First-principles data

When trigonal GaGe2Te in P-3m1 is calculated with r2SCAN+D4, the formation enthalpy is -0.2 eV/atom.
We ran derived from perturbation theory for the dielectric response (r2SCAN) on hexagonal KAs4O6Br in P6/mmm and found that its Δn (in-plane) is 0.000.
We ran r2SCAN+rVV10 on monoclinic AuS2 in C2/c and found that its formation enthalpy is 0.0 eV/atom.
We ran rev-vdW-DF2 on tetragonal Nb5Mo4Pd in P4/mmm and found that its average volume per atom is 17 Å3/atom.